| compound | symmetry | functional | remark | result |
|---|---|---|---|---|
| Ag2AsTeS4 | P1 | r²SCAN+rVV10 | - | heat of formation 0.0 eV atom⁻¹ |
| Co9MoV2 | R3m, No. 160 | r²SCAN | - | saturation magnetic polarisation J_s 0.43 T; degree of spin polarisation at the Fermi energy -68 % |
| La2Ti2O7 | C2/m | r²SCAN | - | single-crystal elastic constant C46 23.9 GPa |
| CoRuAlSi | Pmmm | r²SCAN | - | shear modulus G 136 GPa; Young modulus 343 GPa; lateral contraction ratio ν 0.26; volumetric mass density 7.57 g cm⁻³; incompressibility K 235 GPa; Ranganathan–Ostoja-Starzewski anisotropy index 0.03 |
| TcCs5O4Cl2 | Amm2, No. 38 | r²SCAN+rVV10 | - | c-axis electron effective mass 2.1 m_0; conduction-band effective mass along a 4.5 m_0; electron effective mass along b 5.1 m_0 |
| Pr2O2IBr | P4mm, No. 99 | r²SCAN+rVV10 | 4f levels left out | theoretical E_g^dir 4.27 eV; theoretical electronic band gap E_g with SOC included 3.92 eV; theoretical E_g^dir (with SOC) 3.96 eV |
| Y8PtTe4S3 | R-3m | r²SCAN+rVV10 | - | bulk modulus B_0 74 GPa |
| Ac2PaSnN5 | Cmc21 | r²SCAN | - | mean Bader basin volume V_Bader of Ac 21.6 Å3; mean Bader basin volume V_Bader of Pa 16.6 Å3; mean Bader basin volume V_Bader of Sn 14.0 Å3; mean Bader basin volume V_Bader of N 15.2 Å3 |
| YAg2BiS4 | P2/m | r²SCAN shifted to the HSE06 gap | - | n (λ = 589 nm, E nearly ⊥ bc) 3.40; index of refraction along b at a wavelength of 589 nm 3.70; refractive index n for 589 nm light polarised at 8° to the c axis 3.75 |
| ULi4S4 | C2/m, No. 12 | r²SCAN | - | magnitude of m_s(U) with SOC 1.76 Bohr magnetons |
| Rb2Ba(SeO3)2 | R-3m | r²SCAN+rVV10 | - | occupation n_4p per Rb atom 6.0; VBM-referenced center of mass of the occupied Rb 4p partial DOS -9.64 eV; occupation n_5p per Ba atom 5.9; VBM-referenced center of mass of the occupied Ba 5p partial DOS -10.37 eV; occupation n_4p per Se atom 2.2; VBM-referenced center of mass of the occupied Se 4p partial DOS -4.45 eV |
| Sc4C2Bi | R-3m, No. 166 | r²SCAN | - | D(E_F) with spin-orbit interaction 0.30 per eV per atom |
| AlAgNi6 | P4/mmm, No. 123 | r²SCAN | - | real part of the relative permittivity at 633 nm -11; ε_2 at 633 nm 18 |
| CuPd4La2Si3 | P-4m2, No. 115 | r²SCAN | - | energy width ΔE of the hyperbolic window 0.00 eV; mean imaginary part of the interband dielectric function from 800 to 2500 nm 32 |
| Co6La12Sr | Im-3, No. 204 | r²SCAN | - | mean Bader basin volume V_Bader of Sr 30.2 Å3; mean Bader basin volume V_Bader of La 32.0 Å3; mean Bader basin volume V_Bader of Co 23.2 Å3 |
| Rh2Ni2Ca3As4 | P-3m1, No. 164 | r²SCAN | - | ρλ product along the least favorable axis 90.6 ×10⁻¹⁶ Ω m² |